Computed values

- NiAlS2 (I212121): r²SCAN+U (remark: without LO-TO splitting) highest zone-center phonon 443 cm-1
- tetragonal Ag2VSe4 (P-42m): r²SCAN+rVV10 (remark: without LO-TO splitting) highest zone-center phonon 364 cm-1
- In2Cr3F8 (P-1): r²SCAN+U+rVV10 (remark: without LO-TO splitting) highest zone-center phonon 531 cm-1
- BiCrF6 (R-3): r²SCAN+U (remark: without LO-TO splitting) highest zone-center phonon 576 cm-1
- Mn2(PO4)(P2O7) (P-1): r²SCAN+U (remark: without LO-TO splitting) highest zone-center phonon 1228 cm-1
- orthorhombic Ti3NbC4 (Cmmm): r²SCAN (remark: without LO-TO splitting) highest zone-center phonon 759 cm-1
- CoRhF6 (P-1): r²SCAN+U (remark: without LO-TO splitting) highest zone-center phonon 574 cm-1
- hexagonal magnesium boron nitride (Mg3BN3) (P63/mmc): r²SCAN (remark: without LO-TO splitting) highest zone-center phonon 1848 cm-1
- SrCo2(PO4)2 (P-1): r²SCAN+U (remark: without LO-TO splitting) highest zone-center phonon 1157 cm-1
- monoclinic K3SmAs2S8 (C2/c): r²SCAN+rVV10 (remark: without LO-TO splitting) highest zone-center phonon 456 cm-1
- tetragonal Zr2TiNi4Sb4 (I-42m): r²SCAN (remark: without LO-TO splitting) highest zone-center phonon 256 cm-1
- monoclinic YAlTe2 (Pm): r²SCAN+rVV10 (remark: without LO-TO splitting) highest zone-center phonon 302 cm-1
- monoclinic Y4Te3Se2S2 (C2/m): r²SCAN+rVV10 (remark: has imaginary modes; without LO-TO splitting) highest zone-center phonon 310 cm-1
- monoclinic BiAlS3 (P21/c): r²SCAN+rVV10 (remark: without LO-TO splitting) highest zone-center phonon 447 cm-1
- Tl2SiSe3 (P-1): r²SCAN+rVV10 (remark: without LO-TO splitting) highest zone-center phonon 456 cm-1
- cubic VRhSn (F-43m): r²SCAN (remark: without LO-TO splitting) highest zone-center phonon 227 cm-1
- tetragonal PdSi3P4 (I-42m): r²SCAN (remark: without LO-TO splitting) highest zone-center phonon 500 cm-1
- monoclinic CoMn2SiO4 (Cm): r²SCAN+U (remark: without LO-TO splitting) highest zone-center phonon 894 cm-1
- sigma-Ta2Al (P42/mnm): r²SCAN (remark: without LO-TO splitting) highest zone-center phonon 401 cm-1
- monoclinic Sr2YbMoO6 (P21/c): PBEsol+U (remark: without LO-TO splitting) highest zone-center phonon 742 cm-1
- SrTi(PO4)2 (C2/c): r²SCAN (remark: without LO-TO splitting) highest zone-center phonon 1192 cm-1
- Bi2Ta6O19 (P63/mcm): r²SCAN (remark: has imaginary modes; without LO-TO splitting) highest zone-center phonon 920 cm-1
- triclinic DyCuW2O8 (P-1): r²SCAN (remark: without LO-TO splitting) highest zone-center phonon 914 cm-1
- Cu2Al2SeS3 (C2): r²SCAN (remark: without LO-TO splitting) highest zone-center phonon 437 cm-1